Simulation summary

Q: What does PBEsol give for the (100) surface of Sr3Cr2O8 in C2 (4.3 Å film)?
A: The surface energy is 0.8 J/m².

Task: estimate the PET-OMat-S (machine-learned potential) result for the (101) surface of MgLa2N2 in I4/mmm (10.8 Å film).
Answer: surface energy 0.8 J/m²

Q: What does PBEsol give for the (110) surface plane of LiTaCoGa in F4̄3m (10.3 Å thin film)?
A: The surface energy is 2.3 J/m².

Q: What does LDA give for the (11-20) surface of In2Ga2AsSb3 in P3m1 (6.6 Å film) (remark: doubtful: it includes the strain energy of another functional's geometry)?
A: The surface energy is 0.5 J/m².

Q: What does MACE-MPA-0 (machine-learned potential) give for the (010) surface of La2Ru2Ga2C in C2/m (10.6 Å film)?
A: The surface energy is 1.3 J/m².

Task: estimate the EAM (force field) result for the (110) surface plane of Au₅Ag₄Al in P4/mmm (8.3 Å thin film).
Answer: surface energy 1.0 J/m²

Task: estimate the PET-OMat-S (machine-learned potential) result for the (110) surface plane of Sc₂RuCo in Fm3̄m (8.8 Å thin film).
Answer: surface energy 1.7 J/m²

Task: estimate the r²SCAN+SOC result for the (010) surface of NbVMo2B4 in Amm2 (7.9 Å film) (remark: doubtful: it includes the strain energy of another functional's geometry).
Answer: surface energy 4.1 J/m²

Task: estimate the PBEsol result for the (112̄0) surface plane of Na₂ThF₆ in P3̄1m (8.4 Å thin film).
Answer: surface energy 0.5 J/m²

Task: estimate the PBEsol result for the (010) surface plane of In₂SnTeO₈ in Cmmm (7.0 Å thin film).
Answer: surface energy 0.5 J/m²

Task: estimate the PET-OMAD-S (machine-learned potential) result for the (001) surface plane of HfTi₄C₂N₃ in C2/m (14.5 Å thin film).
Answer: surface energy 2.8 J/m²

Task: estimate the HSE06 result for the (001) surface plane of NbWMo₂C₂ in P2₁ (6.1 Å thin film) (remark: doubtful: it includes the strain energy of another functional's geometry).
Answer: surface energy 3.4 J/m²

Q: What does HSE06 give for the (112̄0) surface plane of CoPtNiAl in R3m (6.7 Å thin film) (remark: doubtful: it includes the strain energy of another functional's geometry)?
A: The surface energy is 1.4 J/m².

Q: What does PBEsol give for the (110) surface plane of TiCu₂Al in Fm3̄m (8.4 Å thin film)?
A: The surface energy is 2.0 J/m².

Task: estimate the EAM (force field) result for the (100) surface plane of trititanium aluminide (Ti₃Al) in I4/mmm (5.9 Å thin film).
Answer: surface energy 1.3 J/m²

Task: estimate the r²SCAN+D3(BJ)-ATM+SOC result for the (100) surface of Ti3Ta in Imm2 (5.6 Å film) (remark: doubtful: it includes the strain energy of another functional's geometry).
Answer: surface energy 2.4 J/m²